Q: What does MEAM (force field) give for Mn2Fe5Ni [P4mm]?
A: The lowest q = 0 optical phonon frequency ν<sub>opt</sub> (minus sign if imaginary) is 103.5 cm^-1.

Task: estimate the WC result for rhombohedral InBiS<sub>2</sub> [R-3m, rhombohedral].
Answer: lowest q = 0 optical phonon frequency ν<sub>opt</sub> (minus sign if imaginary) 36.34 cm^-1

Task: estimate the SevenNet-0 (machine-learned potential) result for cubic TiRhCoTl [F-43m, cubic].
Answer: lowest q = 0 optical phonon frequency ν<sub>opt</sub> (minus sign if imaginary) 63.94 cm^-1

Task: estimate the HSE06 result for tetragonal Pt<sub>4</sub>CoAl<sub>5</sub> [P4/mmm, tetragonal].
Answer: lowest q = 0 optical phonon frequency ν<sub>opt</sub> (minus sign if imaginary) 42.63 cm^-1

Task: estimate the PET-OMat-S (machine-learned potential) result for tetragonal Ca<sub>2</sub>ZrO<sub>4</sub> [I4/mmm, tetragonal].
Answer: lowest q = 0 optical phonon frequency ν<sub>opt</sub> (minus sign if imaginary) -131.1 cm^-1

Task: estimate the PBEsol result for rhombohedral W<sub>4</sub>Cr<sub>9</sub> [R-3m, rhombohedral].
Answer: lowest q = 0 optical phonon frequency ν<sub>opt</sub> (minus sign if imaginary) 77.90 cm^-1

Q: What does r²SCAN give for Mn2Fe2PtNi3 [I4mm] (remark: doubtful: it relaxed to a cell whose proportions differ from the given one's by over 8%)?
A: The lowest q = 0 optical phonon frequency ν<sub>opt</sub> (minus sign if imaginary) is 113.8 cm^-1.

Task: estimate the MACE-MPA-0 (machine-learned potential) result for cubic TaIrAgAl [F-43m, cubic].
Answer: lowest q = 0 optical phonon frequency ν<sub>opt</sub> (minus sign if imaginary) 44.69 cm^-1

Q: What does PBEsol give for tetragonal Mg<sub>2</sub>Y<sub>3</sub> [P4/mmm, tetragonal]?
A: The lowest q = 0 optical phonon frequency ν<sub>opt</sub> (minus sign if imaginary) is 50.38 cm^-1, the R(589 nm) is 57.22 %, the refractive index at 589 nm is 2.765, the extinction coefficient k at 589 nm is 3.417 and the extinction coefficient k at 193 nm is 2.144.

Task: estimate the PBEsol result for rhombohedral Na<sub>2</sub>LiCu<sub>3</sub>C<sub>6</sub> [R32, rhombohedral].
Answer: lowest q = 0 optical phonon frequency ν<sub>opt</sub> (minus sign if imaginary) 44.55 cm^-1, E<sub>onset</sub> (α = 10 μm⁻¹) 2.000 eV, R(589 nm) 25.14 %, refractive index at 589 nm 2.836, extinction coefficient k at 589 nm 0.663 and refractive index at 193 nm 1.535

Task: estimate the PET-OMat-S (machine-learned potential) result for MnCr4Al [F-43m].
Answer: lowest q = 0 optical phonon frequency ν<sub>opt</sub> (minus sign if imaginary) 188.9 cm^-1

Task: estimate the GFN1-xTB (tight binding) result for cubic NiSi<sub>2</sub> [Fm-3m, cubic] (-0.75% biaxial strain in the (001) plane).
Answer: lowest q = 0 optical phonon frequency ν<sub>opt</sub> (minus sign if imaginary) 168.0 cm^-1

Task: estimate the PET-OMat-S+D3(BJ) (machine-learned potential) result for monoclinic C<sub>8</sub>H<sub>6</sub>N<sub>2</sub>S<sub>6</sub> [P2<sub>1</sub>/c, monoclinic] (at 0.5 GPa).
Answer: lowest q = 0 optical phonon frequency ν<sub>opt</sub> (minus sign if imaginary) -47.58 cm^-1

Task: estimate the PET-OMat-S (machine-learned potential) result for tetragonal Hf<sub>2</sub>Ir<sub>2</sub>Co<sub>2</sub>InPb [P-4m2, tetragonal].
Answer: lowest q = 0 optical phonon frequency ν<sub>opt</sub> (minus sign if imaginary) 67.52 cm^-1

Q: What does SevenNet-0 (machine-learned potential) give for Pb2HfNbO6 [P4/mmm]?
A: The lowest q = 0 optical phonon frequency ν<sub>opt</sub> (minus sign if imaginary) is -81.13 cm^-1.

Q: What does PET-OMat-S (machine-learned potential) give for hexagonal FeB<sub>2</sub> [P6/mmm, hexagonal] (on the lattice of TaB2)?
A: The lowest q = 0 optical phonon frequency ν<sub>opt</sub> (minus sign if imaginary) is 157.5 cm^-1.

Task: estimate the MACE-MPA-0 (machine-learned potential) result for rhombohedral Rb<sub>2</sub>KAg<sub>3</sub>Bi<sub>2</sub> [R-3m, rhombohedral].
Answer: lowest q = 0 optical phonon frequency ν<sub>opt</sub> (minus sign if imaginary) 30.99 cm^-1

Task: estimate the PET-OMat-S (machine-learned potential) result for triclinic Rh<sub>4</sub>Ir<sub>6</sub>NiRu [P-1, triclinic].
Answer: lowest q = 0 optical phonon frequency ν<sub>opt</sub> (minus sign if imaginary) 105.2 cm^-1

Q: What does PBEsol give for trirutile Li<sub>2</sub>TiF<sub>6</sub> (at 3 GPa)?
A: The lowest q = 0 optical phonon frequency ν<sub>opt</sub> (minus sign if imaginary) is 55.91 cm^-1, the mean electronic dielectric constant ε<sub>∞</sub> is 2.550, the static refractive index n(0) averaged over directions is 1.597 and the optical birefringence (extraordinary minus ordinary) is 0.024.

Task: estimate the PBEsol result for tetragonal Zn<sub>2</sub>SSe [P-4m2, tetragonal].
Answer: lowest q = 0 optical phonon frequency ν<sub>opt</sub> (minus sign if imaginary) 69.46 cm^-1, mean electronic dielectric constant ε<sub>∞</sub> 6.722 and static refractive index n(0) averaged over directions 2.593

Task: estimate the EAM (force field) result for Au2Al3 [P-3m1].
Answer: lowest q = 0 optical phonon frequency ν<sub>opt</sub> (minus sign if imaginary) 63.65 cm^-1

Task: estimate the PET-OMat-S (machine-learned potential) result for cubic NbMoRuIr [F-43m, cubic].
Answer: lowest q = 0 optical phonon frequency ν<sub>opt</sub> (minus sign if imaginary) -53.00 cm^-1

Task: estimate the PET-MAD-S 1.6 (machine-learned potential) result for orthorhombic V<sub>5</sub>Si [Cmmm, orthorhombic].
Answer: lowest q = 0 optical phonon frequency ν<sub>opt</sub> (minus sign if imaginary) 158.4 cm^-1

Q: What does MACE-MPA-0 (machine-learned potential) give for YZrNO2 [I212121]?
A: The lowest q = 0 optical phonon frequency ν<sub>opt</sub> (minus sign if imaginary) is -49.38 cm^-1.

Task: estimate the PET-OMAD-S (machine-learned potential) result for tetragonal LaPd<sub>2</sub>Al<sub>2</sub> [P4/nmm, tetragonal].
Answer: lowest q = 0 optical phonon frequency ν<sub>opt</sub> (minus sign if imaginary) 58.53 cm^-1

Task: estimate the MACE-MPA-0 (machine-learned potential) result for orthorhombic Hf<sub>3</sub>InO [Cmcm, orthorhombic].
Answer: lowest q = 0 optical phonon frequency ν<sub>opt</sub> (minus sign if imaginary) 46.46 cm^-1

Task: estimate the PBEsol result for CaAuF5 [P-1].
Answer: lowest q = 0 optical phonon frequency ν<sub>opt</sub> (minus sign if imaginary) 65.98 cm^-1, mean electronic dielectric constant ε<sub>∞</sub> 2.320 and static refractive index n(0) averaged over directions 1.523

Task: estimate the HSE06 result for Zr4NbC4 [I4/m].
Answer: lowest q = 0 optical phonon frequency ν<sub>opt</sub> (minus sign if imaginary) 184.7 cm^-1

Task: estimate the PET-OMat-S (machine-learned potential) result for monoclinic Sc<sub>6</sub>C<sub>2</sub>N [C2/m, monoclinic].
Answer: lowest q = 0 optical phonon frequency ν<sub>opt</sub> (minus sign if imaginary) 161.3 cm^-1

Task: estimate the EAM (force field) result for hexagonal MgNi<sub>2</sub>Al [P6<sub>3</sub>/mmc, hexagonal].
Answer: lowest q = 0 optical phonon frequency ν<sub>opt</sub> (minus sign if imaginary) 100.7 cm^-1

Q: What does PBEsol give for scheelite-type KTcO4 [I41/a] (+1.6% biaxial strain in the (001) plane)?
A: The lowest q = 0 optical phonon frequency ν<sub>opt</sub> (minus sign if imaginary) is 65.28 cm^-1, the mean electronic dielectric constant ε<sub>∞</sub> is 2.781, the static refractive index n(0) averaged over directions is 1.668 and the optical birefringence (extraordinary minus ordinary) is 0.045.

Q: What does SevenNet-l3i5 (machine-learned potential) give for YLu2Hg3 [P4/mmm]?
A: The lowest q = 0 optical phonon frequency ν<sub>opt</sub> (minus sign if imaginary) is 30.88 cm^-1.